Simulation summary

GGA-PBEsol gives chalcopyrite CuBSe2 (pressurized to 3 GPa) a V/N of 16 Å3/atom.